Computed values

[DFT-r2SCAN] BaGa2GeS6 [P1]: volume = 23.8 Å³/atom
[DFT-r2SCAN] O8SiSn6 [F-43m]: calculated band gap = 1.75 eV
[DFT-r2SCAN] Ba3Nb2O8 [R-3], (01-15) surface: surface energy = 0.56 J/m2
[r2SCAN+U] ClMn16O31 [Fmm2]: largest atomic moment = 2.69 μB, magnetisation = 0.01 T, size of the spin polarisation at Fermi level = 15 %, lead of parallel spins over the best other order = -14 meV per magnetic atom